| Formula | Symmetry | System | Method | Remark | Surface energy [J/m²] |
|---|---|---|---|---|---|
| cubic Rh3Sn(111) surface | Pm-3m, no. 221 | 4.5 Å film | PET-OMAD-S (machine-learned potential) | - | 1.61 |
| monoclinic AlCsSe2(001) surface | C2/c, no. 15 | 16.6 Å film | HSE06 | - | 0.41 |
| orthorhombic MnPRh(001) surface | Pnma, no. 62 | 3.5 Å film | HSE06 | doubtful: it includes the strain energy of another functional's geometry | 1.27 |
| tetragonal Al5Cu4Ni(101) surface | P4/mmm, no. 123 | 11.6 Å film | LDA | doubtful: it includes the strain energy of another functional's geometry | 1.73 |
| tetragonal BaCoNiP2(100) surface | I-4m2, no. 119 | 3.8 Å film | HSE06 | doubtful: it includes the strain energy of another functional's geometry | 0.83 |
| orthorhombic Cu2Ti(010) surface | Cmcm, no. 63 | 11.3 Å film | SCAN+rVV10 | doubtful: it includes the strain energy of another functional's geometry | 1.97 |
| rhombohedral LuPo2Tl(11-20) surface | R-3m, no. 166 | 8.8 Å film | r2SCAN | - | 0.41 |
| hexagonal Sc3Zr(11-20) surface | P-6m2, no. 187 | 9.8 Å film | PET-OMAD-S (machine-learned potential) | - | 1.38 |